First-principles data

Task: estimate the PBE result for the (11-20) surface of In2SbBi [R3m] (7.2 Å film).
Answer: computed smallest direct gap 0.259 eV

Task: estimate the MACE-MPA-0 (machine-learned potential) result for the (11-20) surface of RuIr [P-6m2] (9.5 Å film).
Answer: surface energy 3.15 J/m2